PBEsol on r²SCAN+rVV10 geometries gives a substrate-free ZrO2 film 8 cation layers thick, cut parallel to the (110) plane of the monoclinic P21/c crystal (1 × (O → NH) per face per cell, cell area 39 Å²) (remark: not checked against measurements) a surface energy per unit area (mean of both faces, relative to the crystal and free NH3 and H2O at 0 K) of 1.83 J/m^2, an E_rel w.r.t. bulk monoclinic P21/c, NH3(g) and H2O(g) at 0 K of 551.7 meV per cation and an energy of reaction of the bare film with NH3 to release H2O, per O replaced by NH (exothermic if negative) of 1.112 eV.
LDA on r²SCAN+rVV10 geometries gives a substrate-free HfO2 film with a thickness of 8 cation layers, cut parallel to the (010) plane of the polar Pca21 crystal (polarization along c, fluorine substituted for oxygen 2:1 on both surfaces, 2 O replaced per surface per 26 Å² cell) (remark: not checked against measurements) a surface energy per unit area (mean of both faces, relative to the crystal and free HF and H2O at 0 K) of -1.09 J/m^2, an E_rel w.r.t. bulk monoclinic P21/c, HF(g) and H2O(g) at 0 K of -175.7 meV per cation, an energy of the parent bulk crystal relative to the bulk monoclinic (P21/c) phase of 48.6 meV per cation, a reaction energy relative to the bare film per O replaced by 2 F, consuming HF and releasing H2O (negative if favorable) of -2.648 eV and an unsigned vacuum potential jump ΔV_vac between opposite faces of 0.00 eV.
r²SCAN+rVV10 gives an unsupported (101) nanosheet comprising 5 cationic layers of t-Hf0.5Zr0.5O2 (P42/nmc) (indexed on a 3.6 × 3.6 × 5.2 Å cell, Hf and Zr in alternate planes, in-plane lattice relaxed, with areas as cut, bare) (remark: not checked against measurements) a surface energy per unit area (mean of both faces) of 1.35 J/m^2, a relative energy with the bulk monoclinic (P21/c) phase set to zero of 473.6 meV per cation, an energy of the parent bulk crystal relative to the bulk monoclinic (P21/c) phase of 94.9 meV per cation and an unsigned vacuum potential jump ΔV_vac between opposite faces of 0.14 eV.